Simulation summary

At the PBEsol+DMFT level, Tl2MnSnTe4 (thallium manganese tin telluride) (space group #121) shows a largest lasting moment of a d shell in the paramagnet of 4.800 μB and a largest instantaneous moment of a d shell of 4.821 μB.
According to SCAN, Ta3MoW2C3 (tantalum molybdenum tungsten carbide) (space group #156) has a density of states within about 0.2 eV of the Fermi level of 0.308 states/eV per atom.
According to HSE06, LaY3As4 (lanthanum yttrium arsenide) (space group #65) has a density of states within about 0.2 eV of the Fermi level of 0.044 states/eV per atom.
At the r²SCAN level, Sc2Ni6B (scandium nickel boride) (space group #225) shows a density of states within about 0.2 eV of the Fermi level of 0.692 states/eV per atom.
According to HSE06, Co2TiSi2 (space group I4/mmm) (remark: without LO-TO splitting) has a highest zone-center phonon of 566 cm⁻¹.
According to HSE06, CaCuAsF (space group #129) has a density of states within about 0.2 eV of the Fermi level of 0.180 states/eV per atom.
At the TPSS level, L12 TiIr3 (space group #221) shows a density of states within about 0.2 eV of the Fermi level of 0.687 states/eV per atom and a mean Fermi velocity of 4.726 10⁵ m/s.
At the PBEsol+DMFT level, Pb2MnWO6 (space group Fm-3m) shows a computed band gap of 2.1 eV.
At the r²SCAN+D3(BJ) level, InGa5Te3Se3 (space group #8) shows a volume of 29 Å³ per atom.
According to MACE-MPA-0 (machine-learned potential), BaVNiP2 (barium vanadium nickel phosphide) (space group #119) (-1% biaxial strain in the (001) plane) has a volume of 19 Å³ per atom.
At the r²SCAN level, Hf5VC6 (hafnium vanadium carbide) (space group #12) shows a density of states within about 0.4 eV of the Fermi level of 0.252 states/eV per atom.
At the OFR2 level, intermetallic Fe7Pt (space group #123) shows a formation energy of -0.1 eV per atom.
According to LDA, Y2SeO6 (space group #121) (-3% biaxial strain in the (110) plane) has a computed smallest direct gap of 3.654 eV.
According to PBEsol, Y3Te2Se2 (space group #12) has an elastic Debye temperature of 248.7 K.
At the PBEsol level, intermetallic TaRhNi4 (space group #216) (+2% biaxial strain in the (111) plane) shows a density of states within about 0.2 eV of the Fermi level of 1.149 states/eV per atom, an energy relative to the unstrained cell of 12.89 meV/atom and a mean in-plane stress, positive in tension of 8.338 GPa.
According to rSCAN, Bi2Sn3Sb6 (bismuth tin antimonide) (space group #160) (remark: doubtful: it includes the strain energy of another functional's geometry) has a formation energy of 0.0 eV per atom.